Computed values

Calculations on an anti-aligned PtSe2 bilayer with a lateral offset midway between those of AbC AcB and AbC BaC stacking (under a vertical pressure of 8 GPa, sites lettered from the bottom, anions in capitals) with rev-vdW-DF2 (remark: not checked against measurements; sensitive to the choice of valence shells) yield a relative stacking energy (enthalpy) with AbC AcB set to zero of 98.26 meV per unit cell and a d_int (distance between the layers' facing atomic planes) of 2.406 angstrom.
Calculations on an anti-aligned PtS2 bilayer with a lateral offset midway between those of AbC AcB and AbC BaC stacking (under a vertical pressure of 8 GPa, sites lettered from the bottom, anions in capitals) with optB86b-vdW (remark: not checked against measurements; sensitive to the choice of valence shells) yield a relative stacking energy (enthalpy) with AbC AcB set to zero of 82.00 meV per unit cell and a d_int (distance between the layers' facing atomic planes) of 2.368 angstrom.
With HSE06-D3(BJ) on r²SCAN+rVV10 geometries, we obtain for an antiparallel HfS2 homobilayer with the stacking sequence AbC CbA (under a vertical pressure of 2 GPa, sites lettered from the bottom, anions in capitals) (remark: not checked against measurements; sensitive to the layer spacing, which this method didn't relax) a relative stacking energy (enthalpy) with AbC AcB set to zero of 159.27 meV per unit cell.
Calculations on an anti-aligned SnSe2 bilayer with a lateral offset midway between those of AbC AcB and AbC BaC stacking (under a vertical pressure of 4 GPa, sites lettered from the bottom, anions in capitals) with HSE06-D3(BJ) on r²SCAN+rVV10 geometries (remark: not checked against measurements; sensitive to the layer spacing, which this method didn't relax) yield a relative stacking energy (enthalpy) with AbC AcB set to zero of 76.47 meV per unit cell.
With r²SCAN+rVV10, we obtain for an antiparallel bilayer of HfSe2 with its upper layer shifted 1/6 of the cell's long diagonal from AbC CbA stacking (under a vertical pressure of 1 GPa, sites lettered from the bottom, anions in capitals, AbC AcB is at 1/3) (remark: not checked against measurements) a relative stacking energy (enthalpy) with AbC AcB set to zero of 62.51 meV per unit cell, a d_int (distance between the layers' facing atomic planes) of 3.332 angstrom and a dipole potential step (upper vacuum relative to lower vacuum) of 17.4 mV.
Calculations on an antiparallel bilayer of SnS2 with its upper layer shifted 1/6 of the cell's long diagonal from AbC CbA stacking (under a vertical pressure of 1 GPa, sites lettered from the bottom, anions in capitals, AbC AcB is at 1/3) with r²SCAN+rVV10 (remark: not checked against measurements) yield a relative stacking energy (enthalpy) with AbC AcB set to zero of 77.39 meV per unit cell, a d_int (distance between the layers' facing atomic planes) of 3.296 angstrom and a dipole potential step (upper vacuum relative to lower vacuum) of 2.4 mV.
With DFT (LDA), we obtain for an anti-aligned ZrSe2 bilayer with a lateral offset midway between those of AbC AcB and AbC BaC stacking (under a vertical pressure of 1 GPa, sites lettered from the bottom, anions in capitals) (remark: not checked against measurements; rough, as the gap is nearly or fully closed) a relative stacking energy (enthalpy) with AbC AcB set to zero of 17.74 meV per unit cell and a d_int (distance between the layers' facing atomic planes) of 2.895 angstrom.